Computed values

Formula	Symmetry	Functional	Result
Al15Cu8Li6	No. 164	r2SCAN	calculated band gap Eg 0.00 eV
H3Hf5	No. 166	r2SCAN	density 12.60 g/cc; E_compound − E_competing phases 50 meV atom⁻¹; cohesion energy 5.14 eV per atom; DOS at EF 0.42 per eV per atom